{"compound": "Ag2BeSiSe4", "space_group": "I-4", "system": "holes", "method": "r2SCAN + SOC", "S (300 K, doping 1e+18 cm⁻³) [μV K⁻¹]": 632, "S (300 K, doping 1e+19 cm⁻³) [μV K⁻¹]": 438, "S (300 K, doping 1e+20 cm⁻³) [μV K⁻¹]": 264, "S (300 K, doping 1e+21 cm⁻³) [μV K⁻¹]": 116}